Computed values

Crystal	Space group	System	Theory	Lattice constant a [Å]	Unit cell dimension c [Å]	ρ_calc [g/cm^3]	Average nearest-neighbour interatomic distance [Å]	Shortest bond length from Sb to its first coordination sphere [Å]	Distance from Sb to its farthest first-shell neighbor [Å]
trigonal ordered In0.5Ga0.5Sb	P3m1	-1% uniaxial strain along [11-20]	PBEsol	4.454	7.365	5.655	2.694	2.656	2.821